r2SCAN run on Sn₂MgBaTe₄ in P2/m, #10 finished: volume = 34.2 Å³/atom
HSE06 run on RuAsO4 in I41md finished: formation energy = -1.04 eV/atom
r2SCAN run on Li₄Na₂PSb in Pmm2, #25 finished: hole mass (harmonic mean over directions) = 0.425 m_e
PET-OMat-S (machine-learned potential) run on Zn₄SrSi₃ in P4/mmm, #123 finished: elastic constant C44 = 50.66 GPa, Poisson's ratio (Hill average) = 0.246, longitudinal speed of sound in a polycrystal = 4.934 km/s, transverse speed of sound in a polycrystal = 2.864 km/s, elastic Debye temperature = 356.8 K